Computed values

* NiCuAl intermetallic (Cmcm): r²SCAN reflectance trough wavelength 450 nm, reflectance at the dip 33 %
* SrPtGa<sub>3</sub> intermetallic (Cmcm): r²SCAN E<sub>form</sub> -0.8 eV/atom
* La<sub>2</sub>ZnN<sub>2</sub> (lanthanum zinc nitride) (I4/mmm): r²SCAN ρλ along the worst axis 22.3 ×10⁻¹⁶ Ω m²
* C<sub>16</sub>H<sub>19</sub>BrO<sub>3</sub>S (P-1): r2SCAN+rVV10 computed band gap 3.5 eV
* V<sub>5</sub>WMo<sub>4</sub> intermetallic (P4/mmm): r²SCAN CIELAB lightness L* 81, a* coordinate in CIELAB color space -2, CIE b* 2, C* value in CIELAB color space 3
* Pb<sub>3</sub>UO<sub>6</sub> (lead uranium oxide) (Pnma): HSE06 computed minimum vertical gap between the valence and conduction bands 2.85 eV, computed energy gap including spin-orbit interaction 2.64 eV
* kesterite-type Cu<sub>2</sub>MgSnSe<sub>4</sub>: r²SCAN occupied Se 4p band center relative to the valence band maximum -3.52 eV
* Ca<sub>4</sub>Zn<sub>3</sub>FeSi<sub>8</sub>O<sub>24</sub> (P1): r2SCAN+U electron DOS mass m<sub>de</sub> 0.30 m0, 300 K effective density of conduction-band states N<sub>C</sub> 4.1e+18 cm⁻³, energy of the next same-spin conduction band above the lowest conduction band 0.43 eV, spin splitting between the conduction band edges 0.04 eV, density-of-states mass m<sub>d</sub>* for holes 14 m0, valence-band effective DOS at 300 K 1.3e+21 cm⁻³
* BiRh<sub>3</sub>O<sub>6</sub> (bismuth rhodium oxide) (Cmmm): r²SCAN elastic stiffness constant C<sub>11</sub> 396 GPa, elastic stiffness constant C<sub>12</sub> 167 GPa, elastic stiffness constant C<sub>13</sub> 124 GPa, elastic stiffness constant C<sub>22</sub> 367 GPa, elastic stiffness constant C<sub>23</sub> 158 GPa, elastic stiffness constant C<sub>33</sub> 293 GPa
* RbB<sub>5</sub>O<sub>6</sub>(OH)<sub>4</sub>·2H<sub>2</sub>O (Aea2): r2SCAN+rVV10 in-plane electron effective mass 0.61 m0, electron DOS mass m<sub>de</sub> 0.59 m0, 300 K effective density of conduction-band states N<sub>C</sub> 1.1e+19 cm⁻³, energy of the next conduction band above the lowest one 0.85 eV, effective mass of holes 18 m0, intralayer hole effective mass 17 m0
* CuMgO2 (Cmmm): r²SCAN net spin moment 0.0 Bohr magnetons per atom
* BaH2Cl4 (Fddd): r2SCAN+rVV10 shifted to the HSE06 gap direct absorption edge (α = 1 μm⁻¹) 6.99 eV, computed optical absorption onset relative to E<sub>g</sub> 0.06 eV, direct absorption edge (α = 10 μm⁻¹) 7.21 eV, linear absorption coefficient (direct transitions, 589 nm) 0.00 per μm, ideal solar conversion efficiency of a 0.5 micron thick PV cell without phonon-assisted absorption 0.0 %
* VOI<sub>2</sub> (Immm): r2SCAN+U+rVV10 magnitude of C<sub>Q</sub>(O) 0.869 MHz, highest NQR transition frequency for O 0.260 MHz, electric field gradient V<sub>zz</sub> at I -15.0 ×10²¹ V/m², η<sub>Q</sub>(I) 0.57, magnitude of C<sub>Q</sub>(I) 250 MHz, highest NQR transition frequency for I 71.1 MHz
* Fr<sub>2</sub>NiF<sub>5</sub> (francium nickel fluoride) (P4/mmm): r2SCAN+U largest spin magnetic moment in an atom-centered sphere 0.92 Bohr magnetons
* MgNiIr<sub>2</sub>B (magnesium nickel iridium boride) (P4/mmm): r²SCAN Drude plasma frequency 3.37 eV, rms Fermi velocity ⟨v_F²⟩^(1/2) 4.38 ×10⁵ m/s, electrical resistivity times electron MFP 20.2 ×10⁻¹⁶ Ω m², lowest plasma frequency ω<sub>p</sub> 3.20 eV, maximum plasma energy ħω_p 3.45 eV, product of resistivity and electron mean free path along the most favourable axis 20.0 ×10⁻¹⁶ Ω m²
* BaAg<sub>2</sub>SnSe<sub>2</sub>S<sub>2</sub> (C2): r2SCAN + spin-orbit coupling valence-band spin splitting 0.00 meV, spin-splitting coefficient α<sub>VB</sub> 0.06 eV Å, conduction-band spin splitting Δ<sub>c</sub> 0.00 meV
* SrLa<sub>2</sub>Mg intermetallic (P4mm): r²SCAN cell volume per atom 38 Å3/atom
* Ce2AsON (P3m1): r²SCAN hull distance 0.0 meV/atom, cohesive energy per atom 5.95 eV/atom, crystallographic density D<sub>x</sub> 6.91 g cm⁻³
* La<sub>3</sub>Mg<sub>3</sub>PtAu<sub>2</sub> intermetallic (P-62m): r²SCAN width of the hyperbolic frequency range 0.00 eV, average interband ε₂ between 800 and 2500 nm 35
* LaRhSbO (P4/nmm): r²SCAN real dielectric function ε<sub>1</sub>(633 nm) 9.8, imaginary relative permittivity (2nk) at 633 nm 12
* PuCI (C2/m): r2SCAN+rVV10 shortest C–C distance 1.34 Å, nearest-neighbour Pu–C distance 2.35 Å, nearest-neighbour Pu–I distance 3.12 Å
* CaZn<sub>5</sub>Ga<sub>7</sub> intermetallic (Imm2): r²SCAN ε″ (interband, 3 eV) 11, ε″ (interband, 5 eV) 2.4
* Gd<sub>2</sub>TeSe<sub>2</sub> (Immm): r2SCAN+rVV10 separation of the two highest valence bands in the VBM spin channel 0.00 eV
* LiInZrBr<sub>6</sub> (lithium indium zirconium bromide) (P-31c): r2SCAN+rVV10 highest NQR transition frequency for Br 52.8 MHz
* Pd<sub>6</sub>GaSe<sub>2</sub> (palladium gallium selenide) (I4mm): r²SCAN real dielectric function ε<sub>1</sub>(633 nm) -8.9, imaginary relative permittivity (2nk) at 633 nm 24
* Y<sub>4</sub>GePSe<sub>2</sub> (P2/m): r²SCAN ⟨q<sub>Bader</sub>⟩(Y) 1.78 e, ⟨q<sub>Bader</sub>⟩(Ge) -2.12 e, ⟨q<sub>Bader</sub>⟩(P) -2.01 e, ⟨q<sub>Bader</sub>⟩(Se) -1.50 e
* VGaAl (Cmmm): r²SCAN ε″ (interband, 0.5 eV) 55, ε″ (interband, 0.75 eV) 50, ε″ (interband, 1 eV) 30, ε″ (interband, 1.25 eV) 22, ε″ (interband, 1.5 eV) 22, ε″ (interband, 2 eV) 22
* KLiBaF<sub>4</sub> (potassium lithium barium fluoride) (Cmcm): r2SCAN + spin-orbit coupling valence-band spin splitting 0.00 meV, spin-splitting coefficient α<sub>VB</sub> 0.00 eV Å, conduction-band spin splitting Δ<sub>c</sub> 0.00 meV, SOC-induced spin-splitting parameter α (conduction band) 0.00 eV Å
* Ca<sub>3</sub>Pd<sub>4</sub>P<sub>4</sub> (calcium palladium phosphide) (Pmmm): r²SCAN shear modulus 47.6 GPa, Young's modulus (Y) 124 GPa, Poisson ratio 0.30, crystallographic density D<sub>x</sub> 5.54 g cm⁻³, B 100 GPa, universal anisotropy index (5G_V/G<sub>R</sub> + K<sub>V</sub>/K<sub>R</sub> − 6) 0.24
* Li2Tl2NpS4 (C2/m): r²SCAN cell volume per atom 23 Å3/atom
* ZrSnF6 (P2/c): r2SCAN+rVV10 density-of-states mass m<sub>d</sub>* for holes 1.7 m0, valence-band effective DOS at 300 K 5.3e+19 cm⁻³, valence-band separation E<sub>v1</sub> − E<sub>v2</sub> 0.43 eV
* C13H7Cl2FO2 (P21): r2SCAN+rVV10 electric field gradient V<sub>zz</sub> at F 27.9 ×10²¹ V/m², η<sub>Q</sub>(F) 0.25